Simulation summary

[r2SCAN] ZnIn2 (space group I4/mcm, #140): bulk resistivity times mean free path along the axis where the product is largest = 8.74 ×10⁻¹⁶ Ω m²